Calculated properties

compound  symmetry  case  method  ionization potential [eV]
CsMnBiCl6  P312  (11-20) surface, 10.2 Å film  AM05  5.54